Simulation summary

crystal & case & functional & result \\
\hline
gaseous OF & name: oxygen monofluoride & ωB97X-D3(BJ) & Hirshfeld charge on O -0.01 e; Hirshfeld charge on F 0.01 e; net Hirshfeld spin population at the O site 0.83; net Hirshfeld spin population at the F site 0.17 \\
gaseous dmap⁺ & singlet, rearranged, cation of: 1-dimethylamino-2-propoxyl radical & ωB97X-D3(BJ) & Hirshfeld charge on O -0.23 e; Hirshfeld charge on N 0.04 e \\